First-principles data

MoP2 (C2/m) was studied in WC (remark: doubtful: it includes the strain energy of another functional's geometry), where its relative total energy (Cmc21 phase taken as zero) equals 21.40 meV atom⁻¹.